compound & symmetry & system & functional & remark & surface energy γ [J m⁻²] & observed \\
\hline
CGe$_{3}$ & #160 & (11$\bar{2}$0) facet, 7.2 Å film & r2SCAN & doubtful: it includes the strain energy of another functional's geometry & 0.8 & - \\
Ir4Cd & R-3m & (10-11) surface, 9.5 Å film & PBEsol & - & 2.4 & - \\
In3PAsSb & P3m1 & (11-20) surface, 8.7 Å film & PBEsol & - & 0.5 & - \\
Ag$_{2}$CoCu & #12 & (010) facet, 4.0 Å film & SevenNet-0 (machine-learned potential) & - & 1.3 & - \\
Mg$_{2}$SSe & #156 & (11$\bar{2}$0) facet, 10.4 Å film & revTPSS & doubtful: it includes the strain energy of another functional's geometry & 0.5 & - \\
rock salt InTe & - & (001) facet, 12.6 Å film & revPBE & - & 0.1 & - \\
wolframite-type MgWO4 & P2/c & (010) surface, 17.3 Å film & MACE-MPA-0 (machine-learned potential) & - & 0.6 & - \\
C$_{3}$NbTa$_{2}$ & #164 & (10$\bar{1}$0) facet, 10.9 Å film & PET-OMAD-S (machine-learned potential) & - & 3.6 & - \\
Au & Fm-3m & (111) surface, 7.2 Å film & EAM (force field) & - & 0.8 & Au (Fm-3m): mean surface energy 1.4 J/m² (solid-vapor) \\
HfN$_{3}$Ti$_{2}$ & #71 & (010) facet, 6.5 Å film & PBE & - & 1.3 & - \\
delta-WN & P-6m2 & (11-20) surface, 4.3 Å film & MACE-MPA-0 (machine-learned potential) & - & 2.3 & - \\
C$_{2}$Ge$_{3}$Si$_{5}$ & #8 & (010) facet, 7.1 Å film & r2SCAN & doubtful: it includes the strain energy of another functional's geometry & 1.0 & - \\
AuCu2Sn & Cmcm & (001) surface, 4.4 Å film & PET-OMAD-S (machine-learned potential) & - & 0.9 & - \\
HfO$_{4}$Zr & #7 & (010) facet, 5.0 Å film & SevenNet-l3i5 (machine-learned potential) & - & 1.4 & - \\
theta-TaN & P-6m2 & (11-20) surface, 4.4 Å film & PET-OMat-S (machine-learned potential) & - & 2.6 & - \\
delta′-NNb & - & (10$\bar{1}$0) facet, 12.8 Å film & r2SCAN+rVV10 & doubtful: it includes the strain energy of another functional's geometry & 2.8 & - \\
CdMgSSe & #160 & (11$\bar{2}$0) facet, 8.3 Å film & MACE-MPA-0 (machine-learned potential) & - & 0.4 & - \\
Sb$_{2}$Th & #129 & (100) facet, 10.9 Å film & PET-MAD-S 1.6 (machine-learned potential) & - & 1.1 & - \\
C$_{2}$NbTa & #123 & (110) facet, 8.9 Å film & WC & doubtful: it includes the strain energy of another functional's geometry & 1.8 & - \\
CoIr & #12 & (001) facet, 17.3 Å film & RPBE & doubtful: it includes the strain energy of another functional's geometry & 2.9 & - \\
CuSn$_{4}$ & #68 & (110) facet, 11.3 Å film & PBE & - & 0.4 & - \\
BiO$_{4}$Ta & #141 & (110) facet, 5.3 Å film & PBE & doubtful: it includes the strain energy of another functional's geometry & 0.5 & - \\
NbWMo2 & Cmm2 & (010) surface, 9.1 Å film & r2SCAN & - & 3.0 & - \\
ClILi$_{2}$ & #166 & (11$\bar{2}$0) facet, 4.0 Å film & PET-OMat-S (machine-learned potential) & - & 0.1 & - \\